MgAuB4 (P6/mmm), 1 + 1 superlattice / TM / formation energy 0.24 eV/atom
Ga₂GeTe (R-3m) / PET-OMat-S (machine-learned potential) / formation energy 0.00 eV/atom
V₄InGaC₂ (P-6m2), periodic 1/1 multilayer / SCAN (remark: doubtful: it includes the strain energy of another functional's geometry) / formation energy -0.51 eV/atom
BaSrC₄ (Cm), periodic 1/1 multilayer / PET-OMat-S+D3(BJ) (machine-learned potential) / formation energy 0.02 eV/atom
MoAs (I4₁md) / RPA@r²SCAN / formation energy -0.26 eV/atom
Mn₂FeGa (P4/mmm) / PET-OMat-S (machine-learned potential) (remark: doubtful: it relaxed to a cell whose proportions differ from the given one's by over 8%) / formation energy -0.07 eV/atom
rhombohedral BiAlO₃ (R3c) / DFT (LDA) (remark: doubtful: it includes the strain energy of another functional's geometry) / formation energy -2.59 eV/atom
Ir3Ge2 (P-3m1) / r²SCAN-L (remark: doubtful: it includes the strain energy of another functional's geometry) / formation energy -0.13 eV/atom
CuGeAsS (R3m) / DFT (LDA) (remark: doubtful: it includes the strain energy of another functional's geometry) / formation energy -0.23 eV/atom
CsSbTe₂ (R3m) / rMS-RPBEl / formation energy -0.51 eV/atom
Y₄AlGaSn₄ (Pmmn), periodic 2/2 multilayer / PET-OMat-S (machine-learned potential) / formation energy -0.58 eV/atom
Pt₂CoNi₂Al₃ (R3m) / MACE-MPA-0 (machine-learned potential) / formation energy -0.63 eV/atom
Ti4InPb (C2/m), 2 + 2 superlattice / PET-OMat-S (machine-learned potential) / formation energy -0.09 eV/atom
TaMoCr2C2 (Pm) / AM05 (remark: doubtful: it includes the strain energy of another functional's geometry) / formation energy -0.23 eV/atom
Ba2NiPtRu2Ge4 (P-4m2), 2 + 2 superlattice / DFT-r2SCAN / formation energy -0.62 eV/atom
YLuTa2N4 (P-3m1), 3 + 3 superlattice / AM05 (remark: doubtful: it includes the strain energy of another functional's geometry) / formation energy -1.78 eV/atom
RbCuC₂ (P4₂/mmc) / MS-PBEl / formation energy 0.25 eV/atom
Pd₂CuNiIn₄Bi₂ (P3m1), periodic 2/2 multilayer / MACE-MPA-0 (machine-learned potential) / formation energy -0.16 eV/atom
LaWN2 (P4/mmm) / DFT (LDA) (remark: doubtful: it includes the strain energy of another functional's geometry) / formation energy -1.35 eV/atom
HfNbPt2Si2 (Pmn21) / PET-MAD-S 1.6 (machine-learned potential) / formation energy -1.03 eV/atom
CdGeP2 (R3m) / DFT-PBEsol / formation energy 0.05 eV/atom [measured: CdGeP2 (I-42d): formation enthalpy = -97.2 kJ/mol]
Co₂PtPdCuSi (Pmm2), periodic 1/1 multilayer / DFT-r2SCAN (remark: doubtful: it includes the strain energy of another functional's geometry) / formation energy 0.02 eV/atom
TiCoCu (Cmcm) / vdW-DF2 (remark: doubtful: it includes the strain energy of another functional's geometry) / formation energy -0.23 eV/atom
Ru2Si (Pnma) / MS-PBEl (remark: doubtful: it includes the strain energy of another functional's geometry) / formation energy -0.38 eV/atom
CrFeIr₆ (P4/mmm), periodic 1/1 multilayer / DFT-PBEsol / formation energy -0.13 eV/atom
Hf₄RuRh₃ (Amm2) / DFT-PBEsol / formation energy -0.82 eV/atom
Sc₂Ti₂GaGe (P4mm), periodic 1/1 multilayer / DFT-r2SCAN / formation energy -0.67 eV/atom
Ti₂TaMoGeSi (P4mm), periodic 1/1 multilayer / DFT (LDA) (remark: doubtful: it includes the strain energy of another functional's geometry) / formation energy -0.44 eV/atom
MoO₂ (R3m) / r²SCAN+rVV10 / formation energy -2.10 eV/atom [measured: MoO2 (P21/c): formation enthalpy = -588.9 kJ/mol, or -2.035 eV/atom (298 K)]
Hf₂I₅Br (Amm2) / TM (remark: doubtful: it includes the strain energy of another functional's geometry) / formation energy -1.20 eV/atom
BaCaAg₄ (Pmmm), periodic 1/1 multilayer / MS2 (remark: doubtful: it includes the strain energy of another functional's geometry) / formation energy -0.17 eV/atom
Sr₂Y₂Ag₂SeSTe₄ (Amm2) / MACE-MPA-0 (machine-learned potential) / formation energy -1.34 eV/atom